First-principles data

| crystal | symmetry | theory | E_form [eV per atom] |
|---|---|---|---|
| Na3Pd13Si2 | P4/mmm | DFT (r2SCAN) | -0.26 |
| HfPb6Sn2Te13Y2 | P-1 | r2SCAN+rVV10 | -0.72 |
| NiPrSb2 | P4/nmm | DFT (r2SCAN) | -0.81 |
| As4CsLaRu4 | P4/mmm | DFT-PBEsol | -0.58 |
| Cr3GeHgRu2 | P4/nmm | DFT (r2SCAN) | 0.12 |
| KSc12Hf6C8N7Cl6 | P31m | DFT (r2SCAN) | -1.72 |
| Cd8Cu16MoSe8Sn7Te24 | Cm | r2SCAN+rVV10 | -0.26 |
| As8B2Be3Si3 | P-4 | r2SCAN+rVV10 | -0.18 |
| AlLuS2Se | R3m | DFT (r2SCAN) | -1.69 |
| Mg2Zr3N5 | I4/mmm | DFT (r2SCAN) | -1.67 |
| Cs2Ge4Ni4Y | I4/mmm | r2SCAN+rVV10 | -0.39 |
| GdGe15O48Ti16 | P1 | r2SCAN+U+rVV10 | -2.50 |